Computed values

Calculations on a surface Ga atom (bonded to H and 3 N; 0.2 Å above the adsorbate-free surface's top heavy atom) beside the adsorbed product of the step H2 → H* + H* (H2 dissociates at a bond to H) on GaN(10$\bar{1}$0) (clean surface) (coverage 1.01 per nm²) with r²SCAN ΔSCF on r²SCAN+rVV10 geometries (remark: its lab check passed, but had no case like this; the product may have lower forms) yield a Ga 2p3/2 binding energy shift relative to the substrate peak of 0.28 eV, an initial-state contribution to the substrate-referenced gallium 2p3/2 binding-energy shift of 0.06 eV and a Ga 2p3/2 core-level shift from the substrate line (final-state part only) of 0.22 eV.
With harmonic transition-state theory on r²SCAN+rVV10//rev-vdW-DF2, we obtain for the reaction Rh(MeCp)* → Rh* + (MeCp)* on Rh(211) (remark: the same calculation in rev-vdW-DF2 missed its lab check on barriers; an adsorbate's ring lies on the surface, and has nearly left its metal; the slab's lower magnetic state isn't used) a log10(k$_1$/s⁻¹), forward step, T = 200 °C of 7.2, a log10(k$_1$/s⁻¹), forward step, T = 300 °C of 8.1 and a log10(k$_1$/s⁻¹), forward step, T = 400 °C of 8.8.